bare InP(110) surface, surface In atom (bonded to 3 P, and to O of the adsorbate; 0.5 Å below the adsorbate-free surface's top heavy atom) beside intact adsorbed iPrOH, adsorbed at a surface density of 0.68 × 10¹⁴ per cm² by r2SCAN+rVV10 -> minimum bond distance r_min(In–P) 2.53 angstrom, d_max(In–P) 2.54 angstrom, d(In–O_ads) 2.31 angstrom